Within r2SCAN, Heusler SnHfRu₂ is found to have a number of electrons in occupied 4d states per Ru atom of 7.5, a DOS-weighted average of E − EF over occupied Ru 4d states of -3.00 eV, a number of electrons in occupied 5d states per Hf atom of 2.9, a DOS-weighted average of E − EF over occupied Hf 5d states of -3.52 eV, a number of electrons in occupied 5s states per Sn atom of 1.2 and a DOS-weighted average of E − EF over occupied Sn 5s states of -9.31 eV. In₃Ir₂Hf₃ in #189 was studied in r2SCAN, where its average interband dielectric loss factor ε″ over the 800–2500 nm band equals 42.